With MACE-MPA-0 (machine-learned potential), we obtain for Ag1 Au2 Mg3 Y3 (space group P-62m, No. 189) a shear modulus (Hill average) of 23.42 GPa, a Young's modulus (Hill average) of 62.55 GPa, an elastic constant C11 of 93.65 GPa, an elastic constant C12 of 41.03 GPa, an elastic constant C13 of 57.35 GPa and an elastic constant C33 of 71.46 GPa.
Calculations on a Ga(In)[0] center (site 3 of 3) in Ga5 In3 S2 Se6 (space group P3m1, No. 156) (supercell size: 48 atoms) with TASK yield a calculated widest gap near the Fermi level of 1.561 eV and a calculated gap between filled and empty levels of 1.561 eV.
Calculations on a V(Ta)[0] center in C4 Si1 Ta1 Ti6 (space group P-6m2, No. 187) (48-site supercell, all Δμ = 0 relative to the elemental phases) with r2SCAN meta-GGA yield a defect formation energy of 2.47 eV.
Calculations on a Co(Ni)[0] center (site 1 of 3) in Co3 Ni5 (space group P2/m, No. 10) (supercell of 32 atoms, under nickel-rich conditions) with DFT (PBEsol) yield a defect formation energy of 0.03 eV.
Calculations on a (001)-oriented film of Mg1 Rh1 Zn1 (approximately 14 Å thick, indexed in the ordered unit cell, with Ag on the outermost Mg sites) with DFT (PBEsol) yield a work function of 4.99 eV.
With rVV10, we obtain for Fe1 Mn1 S2 (space group P-4m2, No. 115) (remark: doubtful) a mean Fermi velocity of 0.999 10⁵ m/s, a spin polarisation near the Fermi level of 49.71 %, a shear modulus (Hill average) of 20.44 GPa, a Young's modulus (Hill average) of 50.68 GPa, an elastic constant C11 of 81.99 GPa and an elastic constant C12 of 29.14 GPa.
Calculations on Cd substituting for Mn (next to 4 Co and 4 Mn) in inverse Heusler Mn2CoGa (space group F-43m) (1 in 16) with DFT (PBEsol) (remark: doubtful) yield a substitution energy of 2.06 eV.
Calculations on a Vac(C)[0] center (next to 6 Ti) in C2 P2 Ti3 V1 (space group P3m1, No. 156) (32-site supercell, all Δμ = 0 relative to the elemental phases) with r2SCAN meta-GGA yield a defect formation energy of 2.69 eV.
With MS2, we obtain for Sc3 Si2 Sn3 (space group P-62m, No. 189) a density of states within about 0.4 eV of the Fermi level of 0.554 states/eV per atom.
Calculations on Ga substituting for Au in Ca4AuAg2In (space group R-3m) (1 in 4) with DFT (PBEsol) yield a density of states within about 0.4 eV of the Fermi level of 0.607 states/eV per atom.
Calculations on the (010) surface of Hf2ZrTiN2 (space group Amm2) (3.7 Å film) with MS-PBEl (remark: doubtful: it includes the strain energy of another functional's geometry) yield a surface energy of 2.28 J/m².
Calculations on Ag substituting for Au in Ba5Au2Ga (space group Fmmm) (1 in 8) with AM05 (remark: doubtful: it includes the strain energy of another functional's geometry) yield a substitution energy of 0.95 eV.
When Co2MnGa (Fm-3m) is measured, the ordered moment is 3 μB (L21, for Mn). Calculations on Heusler Co2MnGa (space group Fm-3m) with N12 yield a density of states within about 0.4 eV of the Fermi level of 0.675 states/eV per atom, a spin polarisation near the Fermi level of 62.36 % and a largest spin moment on one atom of 2.605 μB.
With r2SCAN meta-GGA, we obtain for the (100) surface of TiIn (space group Pmma) (9.7 Å film) a density of states within about 0.2 eV of the Fermi level of 1.290 states/eV per atom.
With r2SCAN meta-GGA, we obtain for SnGe4S4Te (space group R3m) (remark: doubtful: it includes the strain energy of another functional's geometry) an energy of formation of -0.14 eV per atom.
Calculations on Ga substituting for Cd in Cs2Cd2AsBi (space group P4mm) (1 in 8) with MACE-MPA-0 (machine-learned potential) yield a substitution energy of 0.13 eV.
With DFT-LDA, we obtain for a Se(Pt)[0] center (site 2 of 3) in ordered PtSe1.6Te0.4 (space group P-3m1, No. 164) (45-site supercell, all Δμ = 0 relative to the elemental phases) (remark: doubtful: it includes the strain energy of another functional's geometry) a defect formation energy of 1.32 eV.
With BEEF-vdW, we obtain for La1 Pt4 Si4 Th1 (space group C2/m, No. 12) a density of states within about 0.4 eV of the Fermi level of 0.565 states/eV per atom.
Calculations on Na1 Po1 Se2 (space group I4_1/amd, No. 141) with r2SCAN meta-GGA yield a lattice constant a of 6.035 Å, a lattice constant c of 11.90 Å, a density of 5.973 g/cm³, a mean distance to the nearest neighbour of 2.903 Å and a shortest distance between two atoms of 2.864 Å.
Calculations on a V(Sc)[0] center in Ga1 Ru1 Sc1 (space group P-62m, No. 189) (supercell size: 27 atoms) with DFT-LDA yield a density of states within about 0.4 eV of the Fermi level of 0.596 states/eV per atom.
With rMS-RPBEl, we obtain for a Sc(Sb) center in Sb2 Sn1 Te4 (space group R-3m, No. 166) (substituted fraction x = 1/8) (remark: doubtful: it includes the strain energy of another functional's geometry) a substitution energy of -2.82 eV.
Calculations on the (001) surface of As2 Ni4 Y1 (space group P4_2/mnm, No. 136) (5.6 Å thick film) with SOGGA yield a work function of 4.09 eV.
Calculations on the (11-20) surface of As1 La1 Pt1 (space group P-6m2, No. 187) (10.8 Å thick film) with DFT (PBEsol) yield a density of states within about 0.2 eV of the Fermi level of 0.426 states/eV per atom.
Calculations on a V(Cu)[0] center (next to 8 Cu and 4 Rh) in Cu6 Pd1 Rh1 (space group P4/mmm, No. 123) (32-site supercell, all Δμ = 0 relative to the elemental phases) with HSE06 hybrid DFT (remark: doubtful: it includes the strain energy of another functional's geometry) yield a defect formation energy of 1.46 eV.